DFT results

Q: What does PBEsol give for Ni2Ru2SiGe3 (Pm, #6)?
A: The computed band gap is 0.00 eV.

Task: estimate the PBE result for V2Mo2S7Se (P3m1, #156).
Answer: density of states within about 0.4 eV of the Fermi level 0.251 states/eV per atom, spin polarisation near the Fermi level -20.05 % and largest spin moment on one atom 1.028 μB

Q: What does PBEsol give for CuTe (P63mc, #186)?
A: The density is 6.572 g/cm³, the mean distance to the nearest neighbour is 2.503 Å, the lattice constant a is 4.006 Å and the mean distance from the Cu site to its 4 nearest neighbours is 2.507 Å.
In the lab, CuTe (orthorhombic, Pmmn) shows a density of 7.09 g/cm³ (298 K).

Task: estimate the PBE result for InVO2S2 (Cmmm).
Answer: volume 15.6 Å³/atom

Task: estimate the rSCAN result for MgZnTi2O6 (C2/c).
Answer: computed band gap 4.08 eV

Task: estimate the PBEsol result for anatase (TiO2) ((110) biaxial strain, ε = -2%).
Answer: lattice constant a 3.778 Å, lattice constant c 9.372 Å, density 3.970 g/cm³, mean distance to the nearest neighbour 1.926 Å, shortest distance from Ti to its first shell of neighbours 1.926 Å and longest distance from Ti to its first shell of neighbours 1.969 Å
When unstrained TiO2 (anatase, I41/amd) is measured, a = 3.78, c = 9.49 Å and the density is 3.84 g/cm³ (theoretical density).

Task: estimate the r2SCAN result for VTi3Si2Ge2 (Pmmm, #47) (remark: without LO-TO splitting).
Answer: highest zone-center phonon 369 cm-1

Q: What does PBE+D3(BJ) give for ReAsF (P-6m2, #187)?
A: The formation energy is -0.11 eV/atom.

Task: estimate the SevenNet-0 (machine-learned potential) result for Sn2GaAuO6 (R3, #146).
Answer: formation energy -1.23 eV/atom

Task: estimate the LDA result for GaAl3N4 (P63mc, #186) (remark: doubtful: it includes the strain energy of another functional's geometry).
Answer: formation energy -1.52 eV/atom

Q: What does PBEsol give for Li2MnF4 (Cmmm) (-2% biaxial strain in the (001) plane)?
A: The largest spin moment on one atom is 4.547 μB, the energy relative to the unstrained cell is 3.202 meV/atom and the mean in-plane stress, positive in tension is -1.835 GPa.

Q: What does PBEsol give for ZrSiO4 (I-4m2, #119) (remark: doubtful)?
A: The hole mass (harmonic mean over directions) is 5.807 m_e.

Q: What does PBE give for Al4N3P (Pm, #6) ((001) biaxial strain, ε = +0.5%)?
A: The energy relative to the unstrained cell is 0.526 meV/atom and the mean in-plane stress, positive in tension is 1.396 GPa.

Q: What does PET-OMat-S (machine-learned potential) give for Ta3HfSi4 (Pm, #6)?
A: The bulk modulus is 190 GPa.

Q: What does rev-vdW-DF2 give for Pt3Fe2 (R-3m, #166) (treated as non-magnetic)?
A: The density of states within about 0.4 eV of the Fermi level is 1.608 states/eV per atom and the energy relative to the ferromagnetic start is 346.1 meV per Fe atom.

Q: What does PW91 give for Ge2Al2Te5 (P-3m1, #164) (ε_biax = +2.4% in the (0001) plane, all other strains zero) (remark: doubtful)?
A: The density of states within about 0.2 eV of the Fermi level is 0.108 states/eV per atom.